Computed values

Ni₂Cu₄Au in P-1 by PET-OMat-S (machine-learned potential) (remark: without LO-TO splitting) -> highest optical phonon frequency at Γ 229 cm^-1
Li2SnGeSe4 in I-42m by AM05 (remark: without LO-TO splitting) -> highest optical phonon frequency at Γ 382 cm^-1
calcium bromide chloride in Cmmm by DFT-r2SCAN (remark: without LO-TO splitting) -> highest optical phonon frequency at Γ 236 cm^-1
TaPbNO₂ in P4/mmm by SevenNet-l3i5 (machine-learned potential) (remark: without LO-TO splitting) -> highest optical phonon frequency at Γ 541 cm^-1
magnesium scandium selenide in I-4 by PET-OMat-S+D3(BJ) (machine-learned potential) (remark: without LO-TO splitting) -> highest optical phonon frequency at Γ 297 cm^-1
MnLiTl₂H₆ in P-3m1 by DFT-PBEsol (remark: without LO-TO splitting) -> highest optical phonon frequency at Γ 1627 cm^-1
BaRbCl₃ in P4/mbm by PET-OMAD-S (machine-learned potential) (remark: without LO-TO splitting) -> highest optical phonon frequency at Γ 219 cm^-1
SrCuF4 in Cmcm by PET-OMat-S (machine-learned potential) (remark: without LO-TO splitting) -> highest optical phonon frequency at Γ 486 cm^-1
MgTi₆S₂ in P-62m by PET-OMat-S (machine-learned potential) (remark: without LO-TO splitting) -> highest optical phonon frequency at Γ 407 cm^-1
C₂H₇ClN₄O₅ in P2₁/c by r2SCAN+D3(BJ) (remark: without LO-TO splitting) -> highest optical phonon frequency at Γ 3647 cm^-1
AlAuNb in P6₃/mmc by PET-MAD-S 1.6 (machine-learned potential) (remark: without LO-TO splitting) -> highest optical phonon frequency at Γ 319 cm^-1
Co₄Ru₅Nb₃ in Pmmm by DFT-PBEsol (remark: without LO-TO splitting) -> highest optical phonon frequency at Γ 242 cm^-1
Sn₄Si₇C in Pm by PET-OMAD-S (machine-learned potential) (remark: without LO-TO splitting) -> highest optical phonon frequency at Γ 681 cm^-1
W₅Al in C2/m by DFT-HSE06 (remark: without LO-TO splitting) -> highest optical phonon frequency at Γ 326 cm^-1
ordered ZnS₀.₄Se₀.₄Te₀.₂ in C2/m by DFT-PBEsol (remark: without LO-TO splitting) -> highest optical phonon frequency at Γ 262 cm^-1
RuAgKCl₆ in P312 by MACE-MPA-0 (machine-learned potential) (remark: without LO-TO splitting) -> highest optical phonon frequency at Γ 301 cm^-1
Al₃Rh₄Sc in R-3m by DFT-PBEsol (remark: without LO-TO splitting) -> highest optical phonon frequency at Γ 334 cm^-1
Al₆PtCo in R3m by SevenNet-0 (machine-learned potential) (remark: without LO-TO splitting) -> highest optical phonon frequency at Γ 422 cm^-1
Rh6Cu3AlIn2 in C2/m by DFT-r2SCAN (remark: without LO-TO splitting) -> highest optical phonon frequency at Γ 344 cm^-1
ZnV₈ in I4/mmm by PET-OMat-S (machine-learned potential) (remark: without LO-TO splitting) -> highest optical phonon frequency at Γ 277 cm^-1
Cr4FeCoAl6 in Amm2 by PET-OMat-S (machine-learned potential) (remark: not the ground state; without LO-TO splitting) -> highest optical phonon frequency at Γ 375 cm^-1
ScSiIO₆ in P312 by MACE-MPA-0 (machine-learned potential) (remark: without LO-TO splitting) -> highest optical phonon frequency at Γ 689 cm^-1
Rb2PtF6 in P-3m1 by DFT-PBEsol (remark: without LO-TO splitting) -> highest optical phonon frequency at Γ 579 cm^-1
SnBa₆O₈ in Fm-3m by SevenNet-l3i5 (machine-learned potential) (remark: without LO-TO splitting) -> highest optical phonon frequency at Γ 425 cm^-1
V₃WO₈ in P2/m by PET-OMat-S (machine-learned potential) (remark: doubtful: it relaxed to a cell whose proportions differ from the given one's by over 8%; without LO-TO splitting) -> highest optical phonon frequency at Γ 833 cm^-1
ordered In₀.₅Al₀.₅BP₂ in P3m1 by PET-MAD-S 1.6 (machine-learned potential) (remark: without LO-TO splitting) -> highest optical phonon frequency at Γ 729 cm^-1
Rh3Ir5 in I-4m2 by PET-OMAD-S (machine-learned potential) (remark: without LO-TO splitting) -> highest optical phonon frequency at Γ 217 cm^-1
TiTaAl in P63/mmc by PET-OMAD-S (machine-learned potential) (remark: without LO-TO splitting) -> highest optical phonon frequency at Γ 363 cm^-1
zinc metasilicate in Amm2 by SevenNet-0 (machine-learned potential) (remark: without LO-TO splitting) -> highest optical phonon frequency at Γ 972 cm^-1
WV₂Ti in Immm by MACE-MPA-0 (machine-learned potential) (remark: without LO-TO splitting) -> highest optical phonon frequency at Γ 282 cm^-1
Cu₂PdSi in P4/mmm by PET-OMat-S (machine-learned potential) (remark: without LO-TO splitting) -> highest optical phonon frequency at Γ 232 cm^-1
ScBi₂TiO₆ in R3 by DFT-PBEsol (remark: without LO-TO splitting) -> highest optical phonon frequency at Γ 667 cm^-1